Simulation summary

rhombohedral Sr4Ag2In (R-3m)
functional: r2SCAN meta-GGA
unscreened Drude plasma energy: 2.64 eV
lowest plasmon frequency: 7.10 eV
−ε′/ε″ (633 nm): 1.3
solar absorptivity of the opaque material: 38 %
luminous transmittance of a 10 nm thick film: 55 %
hyperbolic spectral bandwidth Δ(ħω): 0.00 eV